## low-density a-InGaZnO₄ model with ρ = 5.24 g·cm⁻³, Zn atom (bonded to 4 O; 3.73 Å from the defect) at interstitial H (charge -1; as a hydroxyl; nearest metals Ga at 2.5 Å, In at 2.6 Å, Zn at 2.8 Å, In at 3.0 Å and In at 3.1 Å)
HSE06 on r2SCAN geometries results
remark: such values missed their lab check; a learned potential made the glass; metals trap two of the electrons, and in HSE06 such forms are almost never as stable as charge +1
C_Q (e²qQ/h) of ⁶⁷Zn: 20.9 MHz